| Crystal | Symmetry | Theory | Result |
|---|---|---|---|
| TlInF6 | P-31c, trigonal | HSE06 | computed direct band gap 4.66 eV; computed band-gap energy (incl. SOC) 4.64 eV; computed lowest direct bandgap including spin-orbit interaction 4.64 eV |
| RbK3(SeO3)2 | P-3 | HSE06 | computed direct band gap 5.89 eV; computed band-gap energy (incl. SOC) 5.66 eV |
| CsRbSn2Sb2 | P3m1, trigonal | HSE06 | computed direct band gap 0.65 eV; computed band-gap energy (incl. SOC) 0.49 eV; computed lowest direct bandgap including spin-orbit interaction 0.53 eV |
| C15H17NO5S2 | P21 | HSE06 | computed direct band gap 3.21 eV; computed band-gap energy (incl. SOC) 3.20 eV |
| Li2ZrS3 | C2/m, monoclinic | HSE06 | computed direct band gap 2.36 eV; computed band-gap energy (incl. SOC) 2.29 eV |
| KIn3O2F6 | P-3m1, trigonal | HSE06 | computed direct band gap 4.88 eV; computed band-gap energy (incl. SOC) 4.88 eV |
| Rb3Ru2Cl9 | P6_3/mmc, hexagonal | r2SCAN+rVV10 | computed direct band gap 0.66 eV |
| C18H15Cl6NO5 | P1 | HSE06 | computed direct band gap 4.05 eV; computed band-gap energy (incl. SOC) 4.04 eV |
| C24H14O4 | P-1, triclinic | HSE06 | computed direct band gap 3.54 eV; computed band-gap energy (incl. SOC) 3.47 eV |
| Na(C2H5O2N)(NO3) | Cc, monoclinic | HSE06 | computed direct band gap 5.38 eV; computed band-gap energy (incl. SOC) 5.38 eV |
| LiPbSb | P4/nmm, tetragonal | r2SCAN+rVV10 | computed direct band gap 1.00 eV; computed band-gap energy (incl. SOC) 0.00 eV |
| In2VF4 | I4/mmm | HSE06 | computed direct band gap 1.47 eV |
| Rb2LaCeO4 | P2/m | r2SCAN+U | computed direct band gap 1.06 eV |
| Ca3NpO6 | R-3 | r2SCAN+U | computed direct band gap 3.11 eV; computed band-gap energy (incl. SOC) 2.70 eV |
| Ba2CaFeV2F14 | C2/c, monoclinic | r2SCAN+U | computed direct band gap 1.41 eV |
| KCaH3 | Pnma, orthorhombic | HSE06 | computed direct band gap 4.52 eV; computed band-gap energy (incl. SOC) 4.52 eV |